InGaZnO<sub>4</sub> (amorphous), In atom (bonded to 5 O; to 6 O without the defect; 3.04 Å from the defect) at an O vacancy (charge +2; the missing O was bonded to 2 In, 1 Ga and 1 Zn; nearest metals Ga at 2.2 Å, Zn at 2.4 Å, In at 2.4 Å, In at 3.0 Å and Zn at 3.4 Å) by r²SCAN (remark: such values missed their lab check, which had only other elements; a learned potential made the glass; the sign means little, as η is near 1) → ¹¹⁵In NQCC (C_Q) 327 MHz, EFG asymmetry parameter η 0.93
aqueous-phase Si–N bond scission by F⁻/NH<sub>4</sub>⁺ in the SiN_x model cluster Si(NH<sub>2</sub>)<sub>3</sub>-NHSiH<sub>3</sub>, 3 further explicit waters, etchant at 1 mol/L, its parts already together, associative path by LC-ωPBE-D3(BJ)/SMD//B3LYP-D4 (remark: this method missed its lab check; the change with temperature is unreliable; probably overstates the barrier, as another protonated group would leave first; ωB97M-V's Si-N barriers are far below those from measured etch rates) → log10 k (Eyring, per bond, k in s⁻¹, 80 °C, 1 M preassociated etchant) 2.4
the aqueous oxidation of the Si-Ge bond of Si(OH)3-GeH3 (a cluster model of SiGe) by H2O2, 3 further explicit waters, etchant at 1 mol/L, multistep oxidation by ωB97M-V/C-PCM//B3LYP-D4 (remark: this method missed its lab check) → reactant-complex free energy at 25 °C, referenced to the free reactants 16.3 kJ mol⁻¹, G(adduct intermediate) − G(separated reactants) at 25 °C 73.3 kJ mol⁻¹, Gibbs energy of the second transition state relative to the separated reactants (Ge-O forms, Si-Ge breaks, O-O breaks and 2 H transfers, 25 °C) 94.6 kJ/mol, G<sub>rel</sub> of the product complex (25 °C, reference: infinitely separated reactants) -456.2 kJ mol⁻¹
W<sub>2</sub>C (P-31m, no. 162), Ni interstitial migration by optB86b-vdW on r2SCAN geometries (remark: not checked against measurements) → migration energy in the (001) plane 2.15 eV, 3D migration barrier 2.53 eV, solution energy at the highest saddle point, relative to bulk Ni 4.34 eV
Σ9 (771)/(-5-57)[1-10] asymmetric tilt grain boundary in diamond-cubic Si by r²SCAN (remark: not checked against measurements) → work of separation of the perfect crystal along the grain boundary planes 3.27 J/m²
Cu(111) (clean surface), (cyclopentadienyl)tris(dimethylamido)hafnium adsorbed on a full inhibitor layer of methanesulfonic acid (bound by MeSO3H → CH3SO3* + ½ H2; 5.4 per nm²), 1.48 nm² cell by rev-vdW-DF2//r2SCAN+rVV10 (remark: not checked against measurements; the reference layer relaxed to a lower form) → energy change on adsorption of the intact molecule (negative if bound) -0.63 eV
gaseous Hf(CF3)(OMe)3⁻, doublet, anion of: trimethoxo(trifluoromethyl)hafnium by ωB97X-D3(BJ) (remark: the ion is at best metastable) → ZPE 3.673 eV
InAs (F-43m, no. 216), Na interstitial at the (111) intrinsic stacking fault, charge +1 by HSE06 on r2SCAN geometries (VASP) (remark: not checked against measurements; uncertain by about 0.005 eV from the potential step across the fault) → minimum segregation energy over sites in the planar fault, for the side of the polar fault on which the defect has the lower energy, negative if bound to the fault -0.250 eV
OH-terminated amorphous SiO<sub>2</sub> (4.1 OH/nm²), reaction O-H* + O-GaMe2* → (O)2GaMe* + CH4 (later ligand exchange; following O-H* + GaMe3 → O-GaMe2* + CH4; the grafted Ga is bonded to one O and one OH of the surface), 1.45 nm² cell by rev-vdW-DF2//r2SCAN+rVV10 (remark: r2SCAN+rVV10 missed its lab check on barriers; one patch of a glass that a learned potential made) → forward reaction barrier, E<sub>a</sub>,fwd 1.24 eV, reverse barrier height with respect to the products in their adsorbed state 1.45 eV
β-Si<sub>3</sub>N<sub>4</sub>, substitutional B on the Si site adjacent to substitutional C on the N site, charge +1, spin 1/2, on the N site with 3 Si at a mean 1.73 Å, about C1 symmetry, nucleus: Si with 4 N at 1.71 to 1.91 Å, 2.81 Å from the atom with the most spin by HSE → ∫(ρ↑ − ρ↓) dV over the atom's Voronoi cell 0.021 electrons, spin-up minus spin-down s occupation in the atom's PAW sphere 0.006 electrons, N<sub>p</sub>↑ − N<sub>p</sub>↓ in the atom's PAW sphere 0.010 electrons, d-orbital spin population in the atom's PAW sphere 0.001 electrons
bare Co(0001) slab, C atom (in C8H10O2Ru; bonded to O and Ru, and to 3 Co of the surface; one of 2 alike) of the adsorbed product of the step Ru(dmbd)(CO)3 → Ru(dmbd)(CO)2* + CO* (dmbd = 2,3-dimethylbutadiene), coverage 1.19 per nm² by RPBE ΔSCF on r2SCAN+rVV10 geometries (remark: not checked against measurements; the product may have lower forms) → C 1s CLS with the bare-surface work function added, vs. gaseous Ru(dmbd)(CO)<sub>3</sub> (C site bonded to O and Ru) -2.62 eV
amorphous In-Ga-Zn oxide (In:Ga:Zn = 1:1:4), In atom (with a share of the trapped electrons; neighbours O at 2.17, 2.19, 2.20 and 2.42 Å; nearest metal Ga at 3.16 Å; 1.92 Å from the defect) at an O vacancy (charge 0; the missing O was bonded to 1 In, 1 Ga and 1 Zn; nearest metals In at 1.9 Å, Zn at 2.0 Å, Ga at 2.0 Å, Zn at 3.2 Å and Zn at 3.3 Å) by r²SCAN (remark: a learned potential made the glass; it may ionize in a larger cell) → excess s-electron population in the atomic sphere over that of the same atom in the absence of the defect 0.17
W(110) (clean surface), HfI4 adsorbed on a full inhibitor layer of butanethiol (bound by BuSH → C4H9* + S* + ½ H2; 2.7 per nm²), 1.48 nm² cell by r2SCAN+rVV10 (remark: not checked against measurements) → energy change on adsorption of the intact molecule (negative if bound) -0.72 eV
one Mo atom dissolved in the fluorosilicate dielectric (SiOF) with 7% F, charge +1, mean over cells by r²SCAN (remark: the glass is a bond-switching model) → q<sub>Bader</sub>(Mo) at the migration saddle 0.90 e, N↑ − N↓ at the saddle point of migration 5 μB, minimum Mo–neighbour separation at the saddle point of the migration path 2.26 Å, E<sub>strain</sub> of the glass (transition state of migration) 0.55 eV
clean (010)-oriented NiSi surface (Pnma convention, b shorter than a and c), surface Si atom (bonded to H, 4 Ni and Si; 0.1 Å above the adsorbate-free surface's top heavy atom) beside reacted GeH4 (split into GeH3 (on Ni and Si) and H (on Si)), coverage 0.89 per nm² by r2SCAN on r2SCAN+rVV10 geometries (remark: the thin slab distorts; the surface is metastable, as it has a lower form; other products may be lower) → ground-state QTAIM charge of Si 0.84 e, Si Bader charge (core-hole state, incl. hole charge) -0.08 e
monoclinic HfO2 (P21/c), N on O's site next to a vacancy of O, in its lowest form at each charge by r²SCAN (remark: not checked against measurements) → relaxation volume ΔV<sub>rel</sub> of the -1 charge state, Fermi energy at the valence band edge 1.4 Å^3, relaxation volume in charge state -1 with the Fermi level at the conduction band minimum 0.5 Å^3, linear strain dependence of the formation energy under in-plane biaxial tension on (001), defect charge -1, Fermi level pinned at the valence band edge -38 meV/%, linear coefficient of E<sub>f</sub>(ε) for uniaxial stress in the [100] direction, ε > 0 in tension, charge state -1, ε<sub>F</sub> at the VBM -55 meV/%